DFT results

| crystal | case | functional | remark | shortest cell edge in the pseudocubic setting [angstrom] | intermediate pseudocubic lattice constant [angstrom] | longest pseudocubic lattice constant [angstrom] |
|---|---|---|---|---|---|---|
| Hf₀.₅Zr₀.₅O₂ with the tetragonal P42/nmc structure | -2% biaxial strain relative to the polar phase's (001) plane, lowest-energy orientation for this phase, one Hf₁₆Zr₁₆O₆₄ SQS cell | PBEsol | not checked against measurements | 4.934 | 5.137 | 5.192 |
| tetragonal (P42/nmc) HfO2 with Y on 3.12% of the cation sites and Nb on 3.12% of the cation sites | stress-free, one quasi-random Hf30YNbO64 cell | r²SCAN | not checked against measurements | 5.065 | 5.070 | 5.212 |
| Hf₀.₅Zr₀.₅O₂ + 3.12 at.% Mg (cation basis), orthorhombic Pbca, antipolar, with 1.56% of O sites empty to balance the dopant charge | -2% biaxial strain relative to the polar phase's (111) plane, lowest-energy orientation for this phase, one Zr₁₆Hf₁₅MgO₆₃ SQS cell | r²SCAN | not checked against measurements | 4.998 | 5.058 | 5.212 |
| ZrO₂, tetragonal, S.G. P42/nmc, cation sites 12.5% Y and 6.25% Mo | σ = 0, single SQS configuration, Zr₂₆Y₄Mo₂O₆₄ | PBEsol | not checked against measurements | 5.100 | 5.120 | 5.191 |
| ZrO₂ + 6.25 at.% Gd (cation basis), orthorhombic Pbca, antipolar, with 1.56% of O sites empty to balance the dopant charge | +2% biaxial strain relative to the polar phase's (111) plane, lowest-energy orientation for this phase, one Zr₃₀Gd₂O₆₃ SQS cell | r2SCAN+rVV10 | not checked against measurements | 5.106 | 5.156 | 5.309 |
| HfO₂ + 18.8 at.% Er (cation basis), orthorhombic Pbca, antipolar, with 4.69% of O sites empty to balance the dopant charge | σ = 0, single SQS configuration, Hf₂₆Er₆O₆₁ | r²SCAN | not checked against measurements; a more distorted form of the stress-free antipolar phase is lower | 5.079 | 5.130 | 5.248 |
| vacancy-compensated N-doped tetragonal HfO₂ (P42/nmc), with N on 3.12% of anion sites and vacancies on 1.56% of O sites | relaxed lattice, Hf₃₂O₆₁N₂ simulation cell | r2SCAN+rVV10 | not checked against measurements; the tetragonal cell is distorted, and is tetragonal only on average | 5.056 | 5.070 | 5.153 |
| polar orthorhombic (Pca21) ZrO2 with Y on 6.25% of the cation sites and compensating vacancies on 1.56% of the O sites | clamped to the polar phase's (111) plane at -3% biaxial strain, in its own lowest orientation, one quasi-random Zr30Y2O63 cell | PBEsol | not checked against measurements | 5.030 | 5.066 | 5.193 |
| ZrO₂ + 6.25 at.% Ce (cation basis), orthorhombic Pbca, antipolar | σ = 0, single SQS configuration, Zr₃₀Ce₂O₆₄ | PBEsol | - | 5.051 | 5.097 | 5.264 |
| Ti-substituted Hf₀.₅Zr₀.₅O₂ with the tetragonal P42/nmc structure and an Ti cation fraction of 6.25% | +1% biaxial strain relative to the polar phase's (001) plane, lowest-energy orientation for this phase, one Hf₁₅Zr₁₅Ti₂O₆₄ SQS cell | r2SCAN+rVV10 | not checked against measurements; the tetragonal cell is distorted, and is tetragonal only on average | 5.055 | 5.069 | 5.295 |
| m-phase HfO₂ (P21/c) with a silicon content of 6.25% of all cations | σ = 0, single SQS configuration, Hf₃₀Si₂O₆₄ | HSE06 | not checked against measurements | 5.108 | 5.127 | 5.340 |
| non-polar orthorhombic (Pbcn) HfO2 with Al on 6.25% of the cation sites and F on 3.12% of the anion sites | stress-free, one quasi-random Hf30Al2O62F2 cell | r2SCAN+rVV10 | not checked against measurements | 4.877 | 5.174 | 5.684 |